Calculated properties

| Crystal | Symmetry | Functional | Density of states within about 0.2 eV of the Fermi level [states/eV per atom] |
|---|---|---|---|
| Cu3GaTe4 | I-42m | HSE06 | 0.521 |